Relaxed structures from a DFT study of Cu at the Σ9 (114)[1-10] symmetric tilt grain boundary in fcc Ir

They can include metastable forms and reference structures, such as a clean host or a free molecule. Learned potentials proposed many of the starting structures, and made any amorphous part.

A bicrystal and its third vector (CuIr199), relaxed in r2SCAN:
200
Lattice="10.8752 0 0 5.4376 11.5349 0.0007 0 0.0015 23.2609" pbc="T T T"
Ir 4.758 9.446 0.511
Ir 7.478 9.446 0.511
Ir 10.196 9.446 0.512
Ir 12.915 9.446 0.512
Ir 3.399 4.568 0.563
Ir 6.118 4.565 0.56
Ir 8.836 4.568 0.563
Ir 11.555 4.569 0.563
Ir 0.68 0.218 0.773
Ir 3.4 0.22 0.777
Ir 6.118 0.218 0.772
Ir 8.836 0.22 0.777
Ir 6.118 7.228 1.704
Ir 8.837 7.228 1.705
Ir 11.556 7.227 1.705
Ir 14.274 7.228 1.705
Ir 2.04 2.496 1.786
Ir 4.759 2.494 1.788
Ir 7.477 2.494 1.788
Ir 10.196 2.496 1.786
Ir 6.118 9.693 2.722
Ir 8.837 9.694 2.722
Ir 11.556 9.693 2.723
Ir 14.274 9.694 2.722
Ir 4.759 5.184 2.879
Ir 7.477 5.184 2.879
Ir 10.197 5.182 2.88
Ir 12.914 5.182 2.88
Ir 0.68 0.716 3.381
Ir 3.396 0.716 3.387
Ir 6.118 0.717 3.384
Ir 8.84 0.716 3.387
Ir 4.758 7.766 3.959
Ir 7.478 7.766 3.959
Ir 10.196 7.768 3.96
Ir 12.915 7.768 3.96
Ir 3.399 3.268 4.18
Ir 6.118 3.267 4.181
Ir 8.836 3.268 4.18
Ir 11.556 3.267 4.183
Ir 7.477 10.38 4.891
Ir 10.196 10.38 4.89
Ir 12.915 10.38 4.89
Ir 15.635 10.38 4.891
Ir 3.398 5.84 5.199
Ir 6.118 5.842 5.2
Ir 8.838 5.84 5.199
Ir 11.556 5.84 5.201
Ir 2.038 1.369 5.623
Ir 4.755 1.369 5.623
Ir 7.481 1.369 5.623
Ir 10.198 1.369 5.623
Ir 6.118 8.441 6.207
Ir 8.836 8.443 6.207
Ir 11.556 8.443 6.207
Ir 14.275 8.443 6.207
Ir 2.039 3.895 6.458
Ir 4.758 3.894 6.455
Ir 7.478 3.894 6.455
Ir 10.197 3.895 6.458
Ir 6.118 10.976 7.141
Ir 8.836 10.973 7.138
Ir 11.556 10.972 7.14
Ir 14.275 10.973 7.138
Ir 4.754 6.519 7.488
Ir 7.482 6.519 7.488
Ir 10.198 6.521 7.485
Ir 12.914 6.521 7.485
Ir 3.391 1.953 7.907
Ir 6.118 1.952 7.903
Ir 8.845 1.953 7.907
Ir 11.556 1.953 7.932
Ir 4.759 9.047 8.51
Ir 7.477 9.047 8.51
Ir 10.197 9.047 8.514
Ir 12.914 9.047 8.514
Ir 3.397 4.579 8.628
Ir 6.118 4.58 8.627
Ir 8.839 4.579 8.628
Ir 11.556 4.568 8.638
Ir 4.759 0.097 9.446
Ir 7.478 0.097 9.446
Ir 2.037 0.1 9.462
Ir 10.2 0.1 9.462
Ir 3.401 7.13 9.821
Ir 6.118 7.139 9.828
Ir 8.835 7.13 9.821
Ir 11.556 7.131 9.823
Ir 2.039 2.744 10.048
Ir 4.752 2.742 10.005
Ir 7.484 2.742 10.005
Ir 10.197 2.744 10.048
Ir 6.118 9.708 10.771
Ir 8.835 9.697 10.764
Ir 11.556 9.696 10.769
Ir 14.277 9.697 10.764
Ir 3.399 4.849 11.172
Ir 8.837 4.849 11.172
Ir 6.118 4.857 11.174
Ir 11.555 4.858 11.176
Ir 3.44 2.069 12.131
Ir 6.118 2.067 12.133
Ir 8.796 2.069 12.131
Cu 11.556 2.079 12.123
Ir 4.759 6.975 12.192
Ir 7.476 6.975 12.192
Ir 10.195 6.979 12.189
Ir 12.916 6.978 12.189
Ir 7.476 11.291 12.422
Ir 10.191 11.306 12.401
Ir 12.92 11.306 12.401
Ir 15.635 11.291 12.422
Ir 2.039 4.322 13.319
Ir 4.755 4.306 13.328
Ir 7.481 4.306 13.328
Ir 10.196 4.322 13.319
Ir 6.118 9.045 13.423
Ir 8.835 9.04 13.436
Ir 11.555 9.018 13.444
Ir 14.276 9.04 13.436
Ir 2.025 1.836 14.3
Ir 10.21 1.836 14.3
Ir 4.756 1.849 14.353
Ir 7.479 1.849 14.353
Ir 6.118 6.344 14.509
Ir 3.402 6.359 14.506
Ir 8.834 6.359 14.506
Ir 11.555 6.35 14.505
Ir 7.476 10.827 15.015
Ir 10.198 10.825 15.01
Ir 12.913 10.825 15.01
Ir 15.635 10.827 15.015
Ir 3.394 3.767 15.573
Ir 6.118 3.769 15.581
Ir 8.841 3.767 15.573
Ir 11.555 3.758 15.559
Ir 4.756 8.266 15.801
Ir 7.48 8.266 15.801
Ir 10.197 8.271 15.806
Ir 12.913 8.271 15.806
Ir 0.68 1.164 16.497
Ir 3.387 1.167 16.497
Ir 6.118 1.157 16.515
Ir 8.848 1.167 16.497
Ir 4.756 5.692 16.825
Ir 7.48 5.692 16.825
Ir 10.198 5.693 16.823
Ir 12.913 5.693 16.823
Ir 6.118 10.17 17.246
Ir 8.834 10.174 17.245
Ir 11.555 10.168 17.244
Ir 14.277 10.174 17.245
Ir 2.038 3.096 17.825
Ir 4.758 3.097 17.829
Ir 7.478 3.097 17.829
Ir 10.197 3.096 17.825
Ir 6.118 7.64 18.08
Ir 8.837 7.642 18.083
Ir 11.555 7.641 18.082
Ir 14.274 7.642 18.083
Ir 4.752 0.567 18.746
Ir 7.483 0.567 18.746
Ir 2.036 0.566 18.756
Ir 10.199 0.566 18.756
Ir 3.398 5.017 19.109
Ir 6.118 5.018 19.11
Ir 8.838 5.017 19.109
Ir 11.555 5.017 19.108
Ir 4.757 9.581 19.523
Ir 7.478 9.581 19.524
Ir 10.196 9.585 19.526
Ir 12.915 9.585 19.526
Ir 3.398 2.493 20.135
Ir 6.118 2.49 20.134
Ir 8.838 2.493 20.135
Ir 11.555 2.493 20.136
Ir 4.759 6.955 20.257
Ir 7.477 6.955 20.257
Ir 10.196 6.957 20.257
Ir 12.914 6.957 20.257
Ir 6.118 11.442 21.068
Ir 8.835 11.443 21.058
Ir 11.555 11.443 21.067
Ir 14.276 11.443 21.059
Ir 4.758 4.406 21.453
Ir 7.477 4.407 21.453
Ir 10.196 4.407 21.454
Ir 12.915 4.407 21.454
Ir 6.118 8.803 21.639
Ir 8.837 8.803 21.639
Ir 11.555 8.804 21.64
Ir 14.274 8.803 21.639
Ir 2.039 1.831 22.387
Ir 4.758 1.83 22.385
Ir 7.478 1.83 22.385
Ir 10.196 1.831 22.387
Ir 4.758 6.694 22.804
Ir 7.478 6.694 22.804
Ir 10.196 6.694 22.805
Ir 12.915 6.694 22.805

A bicrystal and its third vector (CuIr49), relaxed in r2SCAN:
50
Lattice="2.7188 0 0 0 11.5349 0.005 0 0.01 23.1939" pbc="T T T"
Ir 2.04 9.459 0.509
Ir 0.68 4.573 0.566
Ir 0.68 0.225 0.776
Ir 0.68 7.238 1.7
Ir 2.039 2.497 1.775
Ir 0.68 9.702 2.724
Ir 2.039 5.192 2.879
Ir 0.68 0.728 3.388
Ir 2.039 7.77 3.955
Ir 0.68 3.276 4.175
Ir 2.039 10.39 4.889
Ir 0.68 5.846 5.197
Ir 2.039 1.376 5.638
Ir 0.68 8.45 6.199
Ir 2.039 3.899 6.448
Ir 0.68 10.99 7.136
Ir 2.039 6.521 7.485
Ir 0.68 1.958 7.94
Ir 2.039 9.064 8.488
Ir 0.68 4.566 8.619
Ir 2.039 0.118 9.477
Ir 0.68 7.157 9.795
Ir 2.04 2.774 10.064
Ir 0.68 9.699 10.755
Ir 0.68 4.894 11.137
Cu 0.68 2.041 12.07
Ir 2.04 7.006 12.163
Ir 2.039 11.272 12.385
Ir 2.04 4.34 13.252
Ir 0.68 9.054 13.417
Ir 2.04 1.837 14.204
Ir 0.68 6.362 14.463
Ir 2.04 10.847 14.966
Ir 0.68 3.76 15.476
Ir 2.04 8.275 15.739
Ir 0.68 1.194 16.404
Ir 2.04 5.691 16.763
Ir 0.68 10.19 17.192
Ir 2.04 3.115 17.751
Ir 0.68 7.648 18.017
Ir 2.04 0.582 18.659
Ir 0.68 5.03 19.046
Ir 2.04 9.596 19.457
Ir 0.68 2.506 20.057
Ir 2.04 6.968 20.195
Ir 0.68 11.458 20.984
Ir 2.04 4.416 21.389
Ir 0.68 8.818 21.575
Ir 2.04 1.84 22.308
Ir 2.04 6.706 22.736
